| compound | space group | case | functional | result |
|---|---|---|---|---|
| CuAgSb | F-43m | (001) biaxial strain, ε = -3% | LDA | density of states N(E) averaged over approximately EF ± 0.2 eV 0.344 states/eV per atom; mean Fermi velocity ⟨vF⟩ 9.561 10⁵ m/s |
| Pd2Pt | P-3m1 | under biaxial strain of +3% in the (0001) plane, other dimensions fixed | GGA-PBEsol | density of states N(E) averaged over approximately EF ± 0.2 eV 2.064 states/eV per atom; mean Fermi velocity ⟨vF⟩ 2.881 10⁵ m/s; E_strained − E_unstrained 39.33 meV atom⁻¹; average in-plane normal stress (+ tensile, − compressive) 13.01 GPa |